{"formula": "ordered Ba0.75Sr0.25CoO3", "sg": "Pm", "case": "magnetic moments reversed on every other (001) plane", "xc": "r²SCAN", "remark": "doubtful: it includes the strain energy of another functional's geometry", "energy relative to the ferromagnetically initialized state [meV per Co atom]": 5.99}